We ran DFT-PBE on the (010) surface of Nb3V2N5 in Amm2 (14.3 Å film) and found that its work function is 3.89 eV.
When Nb incorporated on the Sn sublattice (site 2 of 2) in Sn2GeSiO8 in Cmm2 (1 in 8) is calculated with DFT (r2SCAN), the net spin moment of the cell is 1 μB and the largest spin moment on one atom is 0.451 μB.
We ran LDA (VWN) on BiTeI (bismuth tellurium iodide) in P3m1 and found that its calculated smallest direct gap is 1.056 eV. As measured, BiTeI (P-3m1) has a band gap of 0.38 eV.
We ran DFT-PBEsol on Cs2TiCl3Br3 in R3m (remark: without LO-TO splitting) and found that its top optical phonon is 319 cm-1.
We ran PET-MAD-S 1.6 (machine-learned potential) on a free-standing 2D crystal of Ga6Te3Se2S (remark: doubtful: the cell and its end members may not have kept one structure) and found that its energy of mixing from Ga2TeSe and Ga2TeS as such sheets is -0.606 meV/atom.
When Hf3Zr3Si2O16 in F222 is calculated with MACE-MPA-0+D3(BJ) (machine-learned potential), the shear modulus (Hill average) is 88.95 GPa, the Young's modulus (Hill average) is 237.7 GPa, the highest zone-centre vibration of the computed cell is 798.4 cm⁻¹, the energy of mixing from Zr3SiO8 and Hf3SiO8 in the P-43m structure is 2.868 meV/atom, the Poisson's ratio (Hill average) is 0.336 and the longitudinal speed of sound in a polycrystal is 7.037 km/s.
We ran hybrid DFT (HSE06) on WMo2S6 in Cm and found that its calculated band gap is 1.40 eV.
We ran r²SCAN+rVV10 on a free-standing 2D crystal of InSb3Se3Te3 in Pm (2 layers) (remark: doubtful) and found that its electron affinity is 5.04 eV.
We ran DFT (r2SCAN) on As incorporated on the Si sublattice in CsCl-type ruthenium monosilicide in Pm-3m (1 in 16) and found that its lattice constant a is 2.925 Å, its mean distance from the doped site to its 8 nearest neighbours is 2.558 Å and its change in volume per atom is 0.911 %.
When a (110) slab of zinc-blende indium monophosphide (12.6 Å film) is calculated with DFT-PBE, the calculated band gap is 1.00 eV. Experimentally, bulk InP (F-43m) has a band gap of 1.35 eV (300 K).
When a (100) slab of vanadium(IV) oxide(R) (6.8 Å film) is calculated with DFT-PBEsol, the density of states within about 0.2 eV of the Fermi level is 0.427 states/eV per atom, the spin polarisation near the Fermi level is 76.77 % and the largest spin moment on one atom is 1.057 μB.
When Ac4O4Br3Cl in I4mm is calculated with PBE0 (remark: doubtful: it includes the strain energy of another functional's geometry), the energy of mixing from AcOCl and AcOBr in the P4/nmm structure is 4.177 meV/atom.
We ran DFT-PBE on a (11-20) slab of NdY in R-3m (3.6 Å film) (remark: not the ground state) and found that its density of states within about 0.2 eV of the Fermi level is 3.532 states/eV per atom, its spin polarisation near the Fermi level is 47.89 % and its largest spin moment on one atom is 3.457 μB.
When a (11-20) slab of GaN (gallium mononitride) in R-3m (6.3 Å film) is calculated with PBE+D3(BJ), the calculated band gap is 0.66 eV. As measured, bulk GaN (2H, P63mc) has a band gap of 3.39 eV (300 K).
We ran PBE+D4 on a free-standing 2D crystal of In6TeSe2S3 in Cm (1 layer) (remark: doubtful) and found that its ionization energy is 6.13 eV.
When Li2CrO3 in C2/c is calculated with DFT-PBE, the net moment is 0.33 μB/atom.